First-principles data

We ran DFT-r2SCAN on a copper interstitial defect in rhombohedral yttrium oxide fluoride and found that its d_min(Cu–O), q = +3 is 1.91 Å and its d_min(Cu–O), q = +2 is 1.89 Å.
When a copper interstitial defect in rutile tin(IV) oxide [No. 136] is calculated with DFT-HSE06, the d_min(Cu–O), q = +2 is 1.85 Å and the d_min(Cu–O), q = +1 is 1.90 Å.
We ran DFT-HSE06 on interstitial Cu in HfZrO4 [Cmmm] (remark: this charge state isn't settled) and found that its d_min(Cu–O), q = +3 is 1.79 Å, its d_min(Cu–O), q = +2 is 1.85 Å, its d_min(Cu–O), q = +1 is 1.99 Å and its d_min(Cu–O), q = 0 is 1.99 Å.
We ran DFT-r2SCAN on a copper interstitial defect in tetragonal zirconium(IV) oxide (remark: this charge state isn't settled) and found that its d_min(Cu–O), q = +3 is 1.94 Å.
We ran DFT-HSE06 on copper on the hafnium site in monoclinic hafnium(IV) oxide [No. 14] and found that its d_min(Cu–O), q = +3 is 1.76 Å, its distance of the Cu atom from the lattice site, charge +3 is 0.90 Å, its d_min(Cu–O), q = +2 is 1.78 Å, its distance of the Cu atom from the lattice site, charge +2 is 0.72 Å, its d_min(Cu–O), q = +1 is 1.78 Å and its distance of the Cu atom from the lattice site, charge +1 is 0.67 Å.
We ran DFT-HSE06 on copper on the germanium site in tetragonal germanium(IV) oxide (remark: this charge state isn't settled) and found that its d_min(Cu–O), q = -2 is 1.97 Å and its distance of the Cu atom from the lattice site, charge -2 is 0.00 Å.
When copper on the tellurium site in alpha-tellurium(IV) oxide is calculated with DD-RSH-CAM (remark: this charge state isn't settled), the d_min(Cu–O), q = +2 is 1.89 Å, the distance of the Cu atom from the lattice site, charge +2 is 0.75 Å, the d_min(Cu–O), q = -2 is 1.90 Å, the distance of the Cu atom from the lattice site, charge -2 is 0.41 Å, the d_min(Cu–O), q = -3 is 1.93 Å and the distance of the Cu atom from the lattice site, charge -3 is 0.62 Å.
We ran DD-RSH-CAM on interstitial Cu in rutile TiO2 [P42/mnm] and found that its d_min(Cu–O), q = +3 is 1.83 Å, its d_min(Cu–O), q = +2 is 1.83 Å and its d_min(Cu–O), q = 0 is 1.94 Å.
We ran DD-RSH-CAM on interstitial Cu in B-Nb2O5 [C2/c] (remark: this charge state isn't settled) and found that its d_min(Cu–O), q = +5 is 1.93 Å, its d_min(Cu–O), q = +4 is 1.92 Å, its d_min(Cu–O), q = +3 is 1.90 Å, its d_min(Cu–O), q = +2 is 1.93 Å, its d_min(Cu–O), q = +1 is 1.96 Å and its d_min(Cu–O), q = 0 is 1.96 Å.
When a copper interstitial defect in cubic yttrium sesquioxide is calculated with DD-RSH-CAM (remark: the guest may have taken a host atom's site; this charge state isn't settled), the d_min(Cu–O), q = -2 is 2.06 Å.
We ran DD-RSH-CAM on Cu on Ti's site in cubic SrTiO3 [Pm-3m] (remark: this charge state isn't settled) and found that its d_min(Cu–O), q = -2 is 2.00 Å and its distance of the Cu atom from the lattice site, charge -2 is 0.00 Å.
When a copper interstitial defect in WO3 (tungstia) [No. 14] is calculated with DFT-HSE06, the d_min(Cu–O), q = +3 is 1.77 Å, the d_min(Cu–O), q = +2 is 1.93 Å and the d_min(Cu–O), q = +1 is 2.13 Å.
We ran DFT-r2SCAN on copper on the zinc site in ordered inverse spinel dizinc stannate [No. 91] (substitutional site 4a, coordination number 6 with O ligands, mean bond length at the site 2.13 Å) (remark: this charge state isn't settled) and found that its d_min(Cu–O), q = +1 is 2.00 Å and its distance of the Cu atom from the lattice site, charge +1 is 0.10 Å.
When Cu on Ti's site in tetragonal BaTiO3 [P4mm] is calculated with DFT-HSE06 (remark: the perfect host is probably unstable at 0 K), the d_min(Cu–O), q = -1 is 1.98 Å, the distance of the Cu atom from the lattice site, charge -1 is 0.06 Å, the d_min(Cu–O), q = -2 is 2.04 Å, the distance of the Cu atom from the lattice site, charge -2 is 0.10 Å, the d_min(Cu–O), q = -3 is 2.10 Å and the distance of the Cu atom from the lattice site, charge -3 is 0.07 Å.
When copper on the titanium site in tetragonal lead(II) titanate is calculated with DFT-r2SCAN (remark: this charge state isn't settled), the d_min(Cu–O), q = +1 is 1.93 Å, the distance of the Cu atom from the lattice site, charge +1 is 0.10 Å, the d_min(Cu–O), q = -1 is 1.93 Å, the distance of the Cu atom from the lattice site, charge -1 is 0.04 Å, the d_min(Cu–O), q = -3 is 2.00 Å and the distance of the Cu atom from the lattice site, charge -3 is 0.28 Å.
When copper on the magnesium site in magnesium aluminium oxide spinel [No. 227] is calculated with DFT-HSE06, the d_min(Cu–O), q = +1 is 1.87 Å, the distance of the Cu atom from the lattice site, charge +1 is 0.05 Å, the d_min(Cu–O), q = 0 is 1.92 Å, the distance of the Cu atom from the lattice site, charge 0 is 0.02 Å, the d_min(Cu–O), q = -1 is 2.02 Å and the distance of the Cu atom from the lattice site, charge -1 is 0.01 Å.